First-principles data

| formula | symmetry | theory | volume [Å³/atom] |
|---|---|---|---|
| CaLu2 | No. 227 | r²SCAN | 35 |